Calculated properties

| Formula | Theory | Remark | Δt (thickness added to the stack) [Å] | (E − E<sub>crystalline</sub> oxide) per cation [eV] |
|---|---|---|---|---|
| amorphous SiO<sub>2</sub>/HfO<sub>2</sub> with a mixed-oxide dipole layer (75% Gd, 25% Nd) | DFT (r2SCAN) | a learned potential made the glass | 2.67 | -0.198 |
| amorphous SiO2/HfO2 with an oxide layer of 75% Mo and 25% Ge | DFT (r2SCAN) | a learned potential made the glass | 4.10 | -0.004 |
| amorphous SiO2/HfO2 with an oxide layer of 50% Po and 50% Zr | DFT (r2SCAN) | a learned potential made the glass | 2.88 | 0.107 |
| amorphous SiO<sub>2</sub>/HfO<sub>2</sub> with a mixed-oxide dipole layer (50% La, 50% Yb) | DFT (r2SCAN) | a learned potential made the glass | 2.68 | -0.193 |
| amorphous SiO<sub>2</sub>/HfO<sub>2</sub> with a mixed-oxide dipole layer (50% Al, 50% La) | DFT (r2SCAN) | a learned potential made the glass | 2.48 | -0.115 |
| amorphous SiO<sub>2</sub>/HfO<sub>2</sub> interface modified by a layer of beryllium oxide | DFT (r2SCAN) | a learned potential made the glass | 1.14 | 0.498 |
| amorphous SiO2/HfO2 with an oxide layer of 75% Nd and 25% Ti | DFT (r2SCAN) | a learned potential made the glass | 2.65 | -0.303 |